| compound | symmetry | case | theory | remark | result |
|---|---|---|---|---|---|
| Zr2CoZn | P4/mmm | - | PBEsol+DMFT | - | maximum dynamically screened moment of a d shell in the paramagnetic state 0.633 μ_B; highest instantaneous on-site magnetic moment of the d electrons 1.551 μ_B |
| ZnNi$_{2}$Se$_{4}$ | I4$_{1}$/amd | aluminum dopant on a zinc site ($\mathrm{Al_{Zn}}$), on 1 of 4 sublattice sites | DFT-LDA | - | DOS near E$_{F}$ (about ±0.4 eV) 0.627 states/eV per atom |
| TiW$_{2}$Mo$_{4}$Al | R-3m | - | r²SCAN | - | lattice parameter along the a axis 4.449 Å; unit-cell edge length c 21.75 Å |
| MnCo2Al3 | P4/mmm | (110) surface, 4.0 Å film | r²SCAN | doubtful | electron work function 4.47 eV |
| PtNi$_{6}$AgAl$_{8}$ | Cmmm | neutral nickel vacancy ($\mathrm{V_{Ni}}$) (site 3 of 3), 32-atom supercell, elemental reference states | GGA-PBEsol | - | ΔE$_{f}$ 1.22 eV |
| Ta2Nb4As3P3 | Cm | neutral Nb vacancy (site 4 of 4), 36-atom cell | HSE12 | - | DOS near E$_{F}$ (about ±0.4 eV) 0.237 states/eV per atom |
| Cd$_{5}$ZnTe$_{6}$ | P31m | (10-10)-oriented surface, thickness t = 20.4 Å | r²SCAN | - | surface energy per unit area 0.24 J m-2 |
| IrNi$_{5}$ | P-62m | (10-10)-oriented surface, thickness t = 15.0 Å | HSE | - | DOS near E$_{F}$ (about ±0.2 eV) 0.175 states/eV per atom; spin polarisation near the Fermi level 15.15 %; largest atomic spin magnetic moment 1.249 μ_B |
| Ti6AuAs2 | P31m | neutral C interstitial, 27-atom cell, from the pure elements | r²SCAN+SOC | doubtful: it includes the strain energy of another functional's geometry | ΔE$_{f}$ 0.77 eV |
| HgGa$_{4}$As$_{4}$S | R3m | (11-20)-oriented surface, thickness t = 4.0 Å | HLE17 | doubtful: the cells may differ in a second way, such as a distortion that only some of them made, so their differences needn't come from the stated change | ionisation energy 6.57 eV |
| NbW$_{2}$S$_{5}$Te | Cm | two-dimensional structure, N = 2 layers | HSE06+D3(BJ) | - | DOS near E$_{F}$ (about ±0.2 eV) 0.244 states/eV per atom |
| Ga$_{3}$Al$_{4}$P$_{7}$ | R3 | neutral native aluminum interstitial ($\mathrm{Al_{i}}$), 28-atom supercell, elemental reference states | GGA-PBEsol | - | ΔE$_{f}$ 3.51 eV |
| BaZnSn2 | C2/c | Cu substituting for Zn, 1 in 8 | r²SCAN | - | lattice parameter along the a axis 4.997 Å; lattice constant b 19.43 Å; unit-cell edge length c 4.753 Å; average bond length at the dopant site (5 nearest neighbors) 2.694 Å; per-atom volume change ΔV/V$_{0}$ -0.966 % |
| KMgAgSe$_{2}$ | P2/c | - | GGA-PBEsol | - | m$_{h}$* (harmonic average over directions) 0.575 m_0; G$_{VRH}$ 4.99 GPa; Hill-averaged Young's modulus 13.75 GPa; highest Γ-point phonon frequency of the simulation cell 339.1 cm^-1; Poisson's ratio (Voigt–Reuss–Hill average) 0.378 |
| Mn$_{3}$PtNi$_{4}$ | Cmmm | - | MACE-MPA-0 (machine-learned potential) | - | bulk elastic modulus 153 GPa |
| C49-titanium disilicide | - | molybdenum dopant on a titanium site ($\mathrm{Mo_{Ti}}$), x_Mo = 25% | HSE | - | DOS near E$_{F}$ (about ±0.4 eV) 0.305 states/eV per atom |
| Sc$_{2}$SeS | P6$_{3}$/mmc | neutral scandium vacancy ($\mathrm{V_{Sc}}$), 32-atom supercell, elemental reference states | r²SCAN | - | ΔE$_{f}$ 1.46 eV |
| Al$_{4}$InAs$_{2}$Sb$_{3}$ | Cm | - | CAM-B3LYP | doubtful: it includes the strain energy of another functional's geometry | mixing enthalpy with respect to Cm In$_{5}$As$_{2}$Sb$_{3}$ and Cm Al$_{5}$As$_{2}$Sb$_{3}$ -1.291 meV/atom |
| Sc6FeZn5 | Immm | - | r²SCAN | - | atomic volume 17.8 A^3/atom |
| Ba$_{4}$SrB$_{3}$N$_{6}$ | Im-3m | neutral nitrogen vacancy ($\mathrm{V_{N}}$), 28-atom supercell, elemental reference states | DFT-LDA | - | ΔE$_{f}$ 4.48 eV |
| chromium gallium carbide MAX phase | - | - | optPBE-vdW | - | DOS near E$_{F}$ (about ±0.4 eV) 0.924 states/eV per atom |
| Pd$_{5}$SnSi | P4/mmm | germanium dopant on a silicon site ($\mathrm{Ge_{Si}}$), on 1 of 4 sublattice sites | r²SCAN-L | - | DOS near E$_{F}$ (about ±0.4 eV) 0.213 states/eV per atom |
| Fe3Pd5 | P4/mmm | (110) surface, 5.7 Å film | HSEsol | doubtful: it includes the strain energy of another functional's geometry | surface energy per unit area 1.78 J m-2 |
| Si5C3 | P3m1 | neutral Si-on-C antisite (site 2 of 3), 32-atom cell | r²SCAN | - | DOS near E$_{F}$ (about ±0.4 eV) 0.129 states/eV per atom |